Compound; Space group; Method; Volume [Å³/atom]
rhombohedral In4BP3Sb2; R3m; GGA-PBEsol; 26.0